{"formula": "gaseous MoCl2Br⁺", "case": "cation of: bromodichloromolybdenum", "xc": "ωB97M-V//ωB97X-D3(BJ)", "ground-state 2S + 1 value": 3}
{"formula": "gaseous CuF", "xc": "ωB97M-V//PBE0-D3(BJ)", "spin multiplicity of the lowest-energy spin state": 1}
{"formula": "gaseous VH3", "case": "name: vanadium trihydride", "xc": "ωB97M-V//ωB97X-D3(BJ)", "ground-state 2S + 1 value": 3}
{"formula": "gaseous MoCl4(PMe3)2⁺", "case": "cation of: tetrachlorobis(trimethylphosphine)molybdenum", "xc": "ωB97M-V//ωB97X-D3(BJ)", "ground-state 2S + 1 value": 2}
{"formula": "gaseous Co(O)H2⁻", "case": "anion of: dihydridooxocobalt", "xc": "ωB97M-V//ωB97X-D3(BJ)", "remark": "a ground state's spin is unsure", "ground-state 2S + 1 value": 3}
{"formula": "gaseous RuOF4", "case": "name: tetrafluorooxoruthenium", "xc": "ωB97M-V//ωB97X-D3(BJ)", "ground-state 2S + 1 value": 1}
{"formula": "gaseous InF2", "xc": "ωB97M-V//ωB97X-D3(BJ)", "2S + 1 of the lowest-energy spin state": 2}
{"formula": "gaseous Ga(acac)", "case": "acac: acetylacetonato", "xc": "ωB97M-V//PBE0-D3(BJ)", "spin multiplicity of the lowest-energy spin state": 1}